With r²SCAN+rVV10, we obtain for a free-standing (111) film of 5 cation layers cut from polar orthorhombic (Pca21) Hf0.5Zr0.5O2 (polar axis c, Hf and Zr in alternate planes, with 1 H2O taken up on each face per 45 Å² cell) (remark: not checked against measurements; sensitive to the arrangement of H; the k-mesh can miss a band edge) an EA (bulk band edge, positive polar face) of 1.86 eV and a bulk-referenced electron affinity (negative polarization face) of 3.60 eV.